| Formula | Symmetry | System | Theory | Remark | Result |
|---|---|---|---|---|---|
| bixbyite In2O3 | - | indium–oxygen divacancy, indium site having 6 oxygen neighbours, mean distance 2.19 Å, excess of spin-up over spin-down worth 1 μB at charge +2 and 0 μB at charge +1 | DD-r2SCAN | one charge is never the lowest (negative U); such values missed their lab check | ΔE_rel at q = +2, initial geometry q = +1 1.49 eV; Huang-Rhys parameter for charge state +2, from the relaxed geometry of charge state +1 42; effective harmonic phonon energy of the q = +2 potential energy curve in the +2/+1 configuration coordinate diagram 33 meV; ΔE_rel at q = +1, initial geometry q = +2 1.53 eV; Huang-Rhys parameter for charge state +1, from the relaxed geometry of charge state +2 45; effective harmonic phonon energy of the q = +1 potential energy curve in the +2/+1 configuration coordinate diagram 31 meV |
| ordered Hf0.5Zr0.5O2 | #7 | Al substituting for Hf, spin state with total moment 2 μB for defect charge +1 and 1 μB for defect charge 0 | DD-r2SCAN | the same atoms are lower as another defect; from an extrapolated curve; such values missed their lab check | ΔE_rel at q = +1, initial geometry q = 0 1.16 eV; Huang-Rhys parameter for charge state +1, from the relaxed geometry of charge state 0 38 |
| α-Al2O3 | - | interstitial Cu, spin state with total moment 1 μB for defect charge +2 and 0 μB for defect charge +1 | DD-r2SCAN | such values missed their lab check | ΔE_rel at q = +2, initial geometry q = +1 1.56 eV; Huang-Rhys parameter for charge state +2, from the relaxed geometry of charge state +1 19; effective harmonic phonon energy of the q = +2 potential energy curve in the +2/+1 configuration coordinate diagram 75 meV; ΔE_rel at q = +1, initial geometry q = +2 1.57 eV; Huang-Rhys parameter for charge state +1, from the relaxed geometry of charge state +2 20; effective harmonic phonon energy of the q = +1 potential energy curve in the +2/+1 configuration coordinate diagram 74 meV |
| 3C-SiC | #216 | Ag substituting for Si, spin state with total moment 3 μB for defect charge 0 and 2 μB for defect charge -1 | DD-r2SCAN | the spin is unsure; such values missed their lab check | ΔE_rel at q = 0, initial geometry q = -1 0.26 eV; Huang-Rhys parameter for charge state 0, from the relaxed geometry of charge state -1 3.9; effective harmonic phonon energy of the q = 0 potential energy curve in the 0/-1 configuration coordinate diagram 55 meV; ΔE_rel at q = -1, initial geometry q = 0 0.26 eV; Huang-Rhys parameter for charge state -1, from the relaxed geometry of charge state 0 3.9; effective harmonic phonon energy of the q = -1 potential energy curve in the 0/-1 configuration coordinate diagram 57 meV |
| monoclinic ZrO2 | P21/c | Sr on Zr's site, net spin 0 μB at charge 0 and 1 μB at charge -1, in a metastable form at charge -1 | r2SCAN | one charge is never the lowest (negative U); from an extrapolated curve; such values missed their lab check | ΔE_rel at q = 0, initial geometry q = -1 2.38 eV; ΔE_rel at q = -1, initial geometry q = 0 3.97 eV |
| beta-Ga2O3 | - | C substituting for O adjacent to a vacancy on the O sublattice, O sites with 4 Ga ligands, mean bond length 2.01 Å, and 3 Ga ligands, mean bond length 1.87 Å, net spin moment 1 μB when the charge is -1 and 0 μB when it is -2, metastable geometry at charge -1 | DD-r2SCAN | one charge is never the lowest (negative U); such values missed their lab check | ΔE_rel at q = -1, initial geometry q = -2 1.17 eV; Huang-Rhys parameter for charge state -1, from the relaxed geometry of charge state -2 29; effective harmonic phonon energy of the q = -1 potential energy curve in the -1/-2 configuration coordinate diagram 34 meV; ΔE_rel at q = -2, initial geometry q = -1 1.34 eV; Huang-Rhys parameter for charge state -2, from the relaxed geometry of charge state -1 28; effective harmonic phonon energy of the q = -2 potential energy curve in the -1/-2 configuration coordinate diagram 43 meV |
| Si | - | Te on a lattice site adjacent to Te on a lattice site, spin state with total moment 1 μB for defect charge +1 and 0 μB for defect charge 0 | r2SCAN | depends on the cell's size; such values missed their lab check | ΔE_rel at q = +1, initial geometry q = 0 0.01 eV; Huang-Rhys parameter for charge state +1, from the relaxed geometry of charge state 0 1.1; effective harmonic phonon energy of the q = +1 potential energy curve in the +1/0 configuration coordinate diagram 12 meV; ΔE_rel at q = 0, initial geometry q = +1 0.01 eV; Huang-Rhys parameter for charge state 0, from the relaxed geometry of charge state +1 1.0; effective harmonic phonon energy of the q = 0 potential energy curve in the +1/0 configuration coordinate diagram 11 meV |
| monoclinic HfO2 | #14 | Si substituting for Hf adjacent to a vacancy on the O sublattice, oxygen site having 3 hafnium neighbours, mean distance 2.08 Å, excess of spin-up over spin-down worth 0 μB at charge 0 and 1 μB at charge -1 | r2SCAN | from an extrapolated curve; such values missed their lab check | ΔE_rel at q = -1, initial geometry q = 0 1.40 eV |